| formula | system | theory | remark | ¹⁷O NMR quadrupolar coupling parameter C_Q [MHz] |
|---|---|---|---|---|
| amorphous indium gallium zinc oxide with an atomic ratio of In:Ga:Zn = 1:1:2 | O atom (bonded to 1 In and 3 Zn; 2.94 Å from the defect) at interstitial H (charge -1; as H on metal; nearest metals Ga at 1.7 Å, In at 1.9 Å, Zn at 2.8 Å, Zn at 2.9 Å and Zn at 3.2 Å) | LAK on r²SCAN geometries | such values missed their lab check; a learned potential made the glass; usually not the lowest form at this charge | 1.87 |